First-principles data

Formula  Case  Functional  Remark  Energy of the final state relative to the neutral site alone and NH3 in the gas [eV]
regular In-O bond near the a-Al2O3/a-InGaZnO4 interface  2.0 Å into the amorphous InGaZnO4 from interface 1, total charge 0, reaction: In-O + NH3 → In-NH2 + H-O  r²SCAN+rVV10  one path at one site in one model; the bonds that change differ from those named; an end point may not be fully relaxed; the path dips below its end; not checked against measurements  0.04